PBEsol on r2SCAN geometries gives Ca diffusion by exchange with a vacancy in WSi2 (I4/mmm, tetragonal) (substituting for Si, as a complex with a vacant Si site) (remark: not checked against measurements; may not be converged with the cell's size) a solute–vacancy binding energy (positive = attractive) of 0.92 eV.

PBEsol on r2SCAN geometries gives In diffusion by exchange with a vacancy in Ta2AlC (P63/mmc, hexagonal) (substituting for Al, as a complex with a vacant Al site) (remark: not checked against measurements) a solute–vacancy binding energy (positive = attractive) of 0.12 eV.

RPBE on r2SCAN geometries predicts that Sn diffusion by exchange with a vacancy in Pd2Si (P-62m, hexagonal) (substituting for Pd, as a complex with a vacant Pd site) (remark: not checked against measurements; the host rearranges differently round the pair and the lone vacancy) has a solute–vacancy binding energy (positive = attractive) of 0.30 eV.

PBEsol on r2SCAN geometries gives Rh migration by the vacancy mechanism in Ti2AlC (P63/mmc) (on Al's site, paired with a vacancy of Al) (remark: not checked against measurements) a solute–vacancy binding energy (positive = attractive) of 0.28 eV.

r2SCAN meta-GGA predicts that Ge diffusion by exchange with a vacancy in IrO2 (P42/mnm, tetragonal) (substituting for Ir, as a complex with a vacant Ir site) (remark: not checked against measurements) has a solute–vacancy binding energy (positive = attractive) of 0.00 eV.

optB86b-vdW on r2SCAN geometries predicts that Li diffusion by exchange with a vacancy in Nb4N3 (I4/mmm, tetragonal) (substituting for Nb, as a complex with a vacant Nb site) (remark: not checked against measurements) has a solute–vacancy binding energy (positive = attractive) of -0.02 eV.

PBEsol on r2SCAN geometries predicts that Fe diffusion by exchange with a vacancy in V2N (P-31m, trigonal) (substituting for V, as a complex with a vacant V site) (remark: not checked against measurements) has a solute–vacancy binding energy (positive = attractive) of 0.42 eV.

optB86b-vdW on r2SCAN geometries predicts that Zr diffusion by exchange with a vacancy in Mo3Si (Pm-3n, cubic) (substituting for Mo, as a complex with a vacant Mo site) (remark: not checked against measurements) has a solute–vacancy binding energy (positive = attractive) of 0.57 eV.

r2SCAN meta-GGA predicts that Be diffusion by exchange with a vacancy in MoSi2 (I4/mmm, tetragonal) (substituting for Si, as a complex with a vacant Si site) (remark: not checked against measurements; may not be converged with the cell's size) has a solute–vacancy binding energy (positive = attractive) of -0.57 eV.

r2SCAN meta-GGA predicts that Rh diffusion by exchange with a vacancy in VN (P-6m2, hexagonal) (substituting for V, as a complex with a vacant V site) (remark: not checked against measurements) has a solute–vacancy binding energy (positive = attractive) of 0.71 eV.

r2SCAN meta-GGA predicts that Be diffusion by exchange with a vacancy in Ru2Al3 (I4/mmm, tetragonal) (substituting for Ru, as a complex with a vacant Ru site) (remark: not checked against measurements) has a solute–vacancy binding energy (positive = attractive) of 0.42 eV.

PBEsol on r2SCAN geometries gives Mn diffusion by exchange with a vacancy in NbC (Fm-3m, cubic) (substituting for Nb, as a complex with a vacant Nb site) (remark: not checked against measurements; the ideal crystal is unstable in this method) a solute–vacancy binding energy (positive = attractive) of 0.18 eV.

RPBE on r2SCAN geometries gives Ag diffusion by exchange with a vacancy in TaN (P-62m, hexagonal) (substituting for Ta, as a complex with a vacant Ta site) (remark: not checked against measurements; may not be converged with the cell's size) a solute–vacancy binding energy (positive = attractive) of 0.07 eV.

optB86b-vdW on r2SCAN geometries gives Cr diffusion by exchange with a vacancy in TiAl3 (I4/mmm, tetragonal) (Cr substituting for Al together with an Al vacancy as the initial state, whose lowest-energy solute-vacancy complex places Cr on an Ti site) (remark: not checked against measurements; the host rearranges differently round the pair and the lone vacancy) a solute–vacancy binding energy (positive = attractive) of 0.46 eV.

PBEsol on r2SCAN geometries gives Nb diffusion by exchange with a vacancy in TiSi2 (Cmcm, orthorhombic) (Ti-site substitution plus Ti vacancy, a < c < b cell convention) (remark: not checked against measurements) a solute–vacancy binding energy (positive = attractive) of 0.14 eV.

PBEsol on r2SCAN geometries gives Pt diffusion by exchange with a vacancy in NiSi2 (Fm-3m, cubic) (substituting for Si, as a complex with a vacant Si site) (remark: not checked against measurements; a lower, disordered structure isn't counted; may not be converged with the cell's size) a solute–vacancy binding energy (positive = attractive) of -0.30 eV.

optB86b-vdW on r2SCAN geometries gives Os diffusion by exchange with a vacancy in MoP (P-6m2, hexagonal) (substituting for P, as a complex with a vacant P site) (remark: not checked against measurements; the host rearranges differently round the pair and the lone vacancy) a solute–vacancy binding energy (positive = attractive) of 0.99 eV.

PBEsol on r2SCAN geometries predicts that Pd migration by the vacancy mechanism in V2AlC (P63/mmc) (on Al's site, paired with a vacancy of Al) (remark: not checked against measurements) has a solute–vacancy binding energy (positive = attractive) of -0.10 eV.

r2SCAN meta-GGA gives Pt diffusion by exchange with a vacancy in NiSi (Pnma, orthorhombic) (Pt_Si + V_Si start, lowest-energy pair with Pt on the Ni site, axes b < a < c) (remark: not checked against measurements; may not be converged with the cell's size; the host rearranges differently round the pair and the lone vacancy) a solute–vacancy binding energy (positive = attractive) of 0.34 eV.

r2SCAN meta-GGA predicts that Fe migration by the vacancy mechanism in TiTaN2 (I41/amd) (an ordered alloy, on N's site, paired with a vacancy of N) (remark: not checked against measurements) has a solute–vacancy binding energy (positive = attractive) of 0.05 eV.

RPBE on r2SCAN geometries gives K migration by the vacancy mechanism in IrSi (Pnma) (on Si's site, paired with a vacancy of Si, axes b < a < c) (remark: not checked against measurements; may not be converged with the cell's size; the host rearranges differently round the pair and the lone vacancy; in the lowest pair an atom of Ir has filled the Si vacancy and left its own site empty) a solute–vacancy binding energy (positive = attractive) of 2.24 eV.

RPBE on r2SCAN geometries gives Bi diffusion by exchange with a vacancy in TaSi2 (P6222, hexagonal) (substituting for Si, as a complex with a vacant Si site) (remark: not checked against measurements) a solute–vacancy binding energy (positive = attractive) of 0.94 eV.

PBEsol on r2SCAN geometries gives Na diffusion by exchange with a vacancy in Ni2Si (Pnma, orthorhombic) (Ni-site species + V_Ni pair, cell setting with b < a < c) (remark: not checked against measurements) a solute–vacancy binding energy (positive = attractive) of 0.32 eV.

PBEsol on r2SCAN geometries gives Ge diffusion by exchange with a vacancy in ZrSi2 (Cmcm, orthorhombic) (on Si's site, paired with a Si vacancy, axes c < a < b) (remark: not checked against measurements) a solute–vacancy binding energy (positive = attractive) of 0.10 eV.